| crystal | system | theory | remark | ΔE_rxn per molecule (vs uncoated surface + gas, negative if favourable) [eV] |
|---|---|---|---|---|
| bare tetragonal SrTiO3(001), TiO2-ended | ordered monolayer of the thiol C18H38S (R-SH → RS* + H*, R = octadecyl, H* on a surface anion), 3.3 molecules per nm², 1 per cell | BEEF-vdW on rev-vdW-DF2 geometries | not checked against measurements | -1.88 |
| clean Ag(111) | ordered monolayer of the alkyne C8H6 (R-C≡CH → RCC* + ½ H2, R = phenyl), 3.47 molecules per nm², 1 per cell | optB88-vdW on rev-vdW-DF2 geometries | not checked against measurements | -0.42 |
| bare (-111)-oriented monoclinic ZrO2 surface | ordered monolayer of the carboxylic acid C12H22O2 (R-COOH → RCOO* + H*, R = undec-10-enyl, H* on a surface anion), 2.25 molecules per nm², 1 per cell | BEEF-vdW on rev-vdW-DF2 geometries | not checked against measurements | -2.56 |